Simulation summary

amorphous InGaZnO4 quenched at 270 K/ps, Ga atom (bonded to 6 O; 3.53 Å from the defect) at an O vacancy holding one H (charge -1; as H on metal; the missing O was bonded to 2 In and 2 Zn; nearest metals Zn at 1.7 Å, Zn at 1.9 Å, In at 2.7 Å, In at 2.7 Å and Ga at 3.2 Å)
functional: LAK on r2SCAN geometries
remark: such values missed their lab check; a learned potential made the glass; metals trap two of the electrons, and in HSE06 such forms are almost never as stable as charge +1; includes a lasting rearrangement of the glass; the sign means little, as η is near 1
⁷¹Ga NMR quadrupolar coupling parameter C_Q: 4.2 MHz

a-Ga2O3, Ga atom (bonded to 5 O; 3.70 Å from the defect) at interstitial H (charge -1; as H on metal; nearest metals Ga at 1.6 Å, Ga at 2.1 Å, Ga at 2.8 Å, Ga at 2.8 Å and Ga at 3.5 Å)
functional: DFT-r2SCAN
remark: such values missed their lab check; a learned potential made the glass; usually not the lowest form at this charge
⁷¹Ga NMR quadrupolar coupling parameter C_Q: -24.0 MHz
asymmetry parameter of the nuclear quadrupole interaction: 0.16